Simulation summary

crystal	space group	case	measured	theory	remark	theoretical bandgap [eV]
GeSi4C	Imm2	on the lattice of SnSi4C	-	HSE06	doubtful	0.3
GeSi₇	Cm	on the lattice of SnSi7	-	optB88-vdW	-	0.8
ZnGa2SeS3	Cm	-	-	HSE06	-	2.7
IrNiW₆	Pm-3	-	-	PBEsol	-	0.0
Cl₂O₄Sr	Ccce	-	-	LDA	-	2.4
4H-zinc sulfide	-	+2% uniaxial strain along [11-20]	unstrained ZnS (4H, P63mc): band gap 3.85 eV	HSE06	-	3.4
CaGa₂Si₂	P-3m1	-	-	MS-B86bl	-	0.0
RuTa₃	Cmcm	-	-	mBEEF	-	0.0
Al3PSb2	I-4m2	-	-	PBEsol+D3(BJ)	-	0.8
IrRh₃Sb₄Ti₄	P-43m	-	-	GW (G0W0@r2SCAN)	-	1.2
Rb2NaRhI6	P-3m1	-	-	DD-r2SCANH	-	3.1
Al₂BaSe₂Te₂	Cccm	-1% uniaxial strain along [100]	-	r²SCAN	-	2.5
Hg₂STe₃Zn₂	Pm	at 4 GPa	-	PBEsol+D3	-	0.0
BaSrTe2	P4/mmm	-	-	PBEsol	-	1.5
In₄P₃Sb	R3m	-	-	BLYP	-	0.0
Ga₄P₃Sb	P-43m	-	-	MS-PBEl	-	0.7
Ag₂GeMgS₄	P-42m	on the lattice of MgAg2SnS4	-	r2SCAN+rVV10	-	0.8
Rb₄SeTe	R-3m	-3.6% biaxial strain in the (11-20) plane, other dimensions held	-	DD-RSH-CAM	-	3.9
rock salt barium oxide	-	-	band gap 4.0 eV (rocksalt)	HISS+SOC	-	3.8
Mg2NiGa3	Pmm2	-	-	HSE06	-	0.0
CoFe₂Hf₃Pt₆	C2/m	-	-	r²SCAN	-	0.0
ZnC₄H₄S₄	C2	-	-	HSE06	-	3.3
monoclinic gallium oxide	-	-	band gap 4.7 eV (approximate value)	GW (G0W0@r2SCAN)	-	4.6
Al₄GaZn	P4/mmm	-	-	HSE12+SOC	-	0.0